Within PBEsol on rescaled r2SCAN geometries, cleavage along a (111) plane doped with Cu at Pt sites in Pt (space group Fm-3m) (copper sheet concentration 3.72/nm², equivalent to 1 in every 4 primitive planar cells, neutral supercell, split at an interlayer distance of 2.27 Å) (remark: not checked against measurements) is found to have a change in the rigid work of separation per Cu atom (from the pure crystal's) of 0.38 eV, a peak traction (in rigid separation, estimated at r2SCAN's peak opening) of 31.8 GPa and a relative change in the peak traction (from the pure crystal's, estimated at r2SCAN's peak opening) of 3.6 %.